Simulation summary

CsRb3F8 [Immm, no. 71]
functional: r2SCAN+SOC
enthalpy of formation: -1.83 eV/atom

TiSn3S3Se5 [Pm, no. 6], 2D sheet, 1-layer
functional: DFT (LDA)
remark: doubtful: it includes the strain energy of another functional's geometry
enthalpy of formation: -0.52 eV/atom

BeSb2 [C2/c, no. 15]
functional: DFT-HSE06
enthalpy of formation: -0.03 eV/atom

Nb4Mo2Si3Ge [Amm2, no. 38]
functional: SCAN
remark: doubtful: it includes the strain energy of another functional's geometry
enthalpy of formation: -0.50 eV/atom

MgIn3Ga2O8 [Imm2, no. 44]
functional: DFT-PBEsol
enthalpy of formation: -1.83 eV/atom

TiNbNi [Ima2, no. 46]
functional: optB88-vdW
remark: doubtful: it includes the strain energy of another functional's geometry
enthalpy of formation: -0.25 eV/atom

LaCe3Co2Ni2N2 [Fmmm]
functional: SevenNet-l3i5 (machine-learned potential)
enthalpy of formation: -0.60 eV/atom

RuCo2Ni2Al5 [P4mm, no. 99]
functional: MACE-MPA-0 (machine-learned potential)
enthalpy of formation: -0.64 eV/atom

MnPdAl2 [P4/mmm]
functional: DFT-r2SCAN
remark: doubtful: it includes the strain energy of another functional's geometry
enthalpy of formation: -0.59 eV/atom

TaNbAu [Ima2, no. 46]
functional: DFT-PBEsol
enthalpy of formation: 0.10 eV/atom

ScMoB2 [Amm2, no. 38]
functional: MACE-MPA-0 (machine-learned potential)
enthalpy of formation: -0.59 eV/atom

Sr2Zn2GeSn [P-6m2]
functional: MS-PBEl
remark: doubtful: it includes the strain energy of another functional's geometry
enthalpy of formation: -0.51 eV/atom

Ag4BiSb3O4S4 [I4mm, no. 107]
functional: OFR2
remark: doubtful: it includes the strain energy of another functional's geometry
enthalpy of formation: -0.63 eV/atom

Ti2Ir3Sn2 [R3m]
functional: DFT-r2SCAN
enthalpy of formation: -0.66 eV/atom

Ba3Lu2O6 [I4/mmm]
functional: DFT-PBEsol
enthalpy of formation: -3.07 eV/atom

Nb2Mo3WCr2N4 [I4mm, no. 107]
functional: DFT-PBEsol
enthalpy of formation: -0.60 eV/atom

La4AuAg2Ga [R-3m, no. 166]
functional: DFT-PBEsol
enthalpy of formation: -0.45 eV/atom

Y2Ni2Al3Ga [Cm, no. 8]
functional: MACE-MPA-0 (machine-learned potential)
enthalpy of formation: -0.65 eV/atom

Hf3CoGa3 [C2/m, no. 12]
functional: DFT-HSE06
remark: doubtful: it includes the strain energy of another functional's geometry
enthalpy of formation: -0.45 eV/atom

ZnAlAsSe [R3m, no. 160]
functional: DFT-HSE06
enthalpy of formation: -0.75 eV/atom

Mo5Al3 [I4/mcm, no. 140]
functional: DFT-PBEsol
enthalpy of formation: -0.13 eV/atom

Hf3Rh2Co [P4/mmm, no. 123]
functional: rev-vdW-DF2
remark: doubtful: it includes the strain energy of another functional's geometry
enthalpy of formation: -0.71 eV/atom

InGa4AsSb4 [Cm, no. 8]
functional: DFT-HSE06
enthalpy of formation: -0.26 eV/atom

SnAs [I4mm, no. 107]
functional: DFT-PBEsol
enthalpy of formation: -0.09 eV/atom

Y3Rh2AgIn3 [P-62m, no. 189]
functional: DFT (LDA)
remark: doubtful: it includes the strain energy of another functional's geometry
enthalpy of formation: -0.69 eV/atom

SrBiO3 [R-3, no. 148]
functional: rVV10
remark: doubtful: it includes the strain energy of another functional's geometry
enthalpy of formation: -2.00 eV/atom

In5As2Sb3 [Cm, no. 8]
functional: vdW-DF2
remark: doubtful: it includes the strain energy of another functional's geometry
enthalpy of formation: -0.09 eV/atom

MgCd7Ga [Fmm2, no. 42]
functional: DFT-r2SCAN
enthalpy of formation: 0.01 eV/atom

TiCu5Ag3 [Imm2]
functional: DFT-r2SCAN
enthalpy of formation: 0.14 eV/atom

TiV2Ge2 [P4/mbm, no. 127]
functional: PET-OMat-S (machine-learned potential)
enthalpy of formation: -0.39 eV/atom

RuAl2 [I4/mmm]
functional: DFT-r2SCAN
enthalpy of formation: -0.75 eV/atom

Hf3NiC [Cmcm, no. 63]
functional: DFT-HSE06
remark: doubtful: it includes the strain energy of another functional's geometry
enthalpy of formation: -0.64 eV/atom